DFT results

When In4AsP3 [Amm2] is calculated with r²SCAN, the formation energy per atom is -0.38 eV atom⁻¹.
We ran r²SCAN on Pd₈InTe₂ [P4mm] and found that its formation energy per atom is -0.34 eV atom⁻¹.
When MgIn2N2 [R-3m] is calculated with r²SCAN, the formation energy per atom is -0.35 eV atom⁻¹.
We ran r²SCAN on Ac₄As₃Se [Cmmm] and found that its formation energy per atom is -1.93 eV atom⁻¹.
When TlTiSbO₆ [P312] is calculated with r²SCAN, the formation energy per atom is -1.91 eV atom⁻¹.
When Na2CuAs [Cmcm] is calculated with HSEsol, the formation energy per atom is -0.44 eV atom⁻¹.
We ran r²SCAN on K₂PtC₂ [P3̄m1] and found that its formation energy per atom is -0.18 eV atom⁻¹.
We ran r²SCAN on In2HfS3 [P21/m] and found that its formation energy per atom is -1.11 eV atom⁻¹.
When Ti₃O(PO₄)₃ [P2₁/m] is calculated with r²SCAN, the formation energy per atom is -2.79 eV atom⁻¹.
When HgBeTe₂ [I4̄2d] is calculated with HSEsol, the formation energy per atom is -0.37 eV atom⁻¹.
We ran r²SCAN+rVV10 on Cu2MoSe4 [I-42m] and found that its formation energy per atom is -0.39 eV atom⁻¹.
When Sr2P2S6 [P21/c] is calculated with r²SCANh, the formation energy per atom is -1.35 eV atom⁻¹.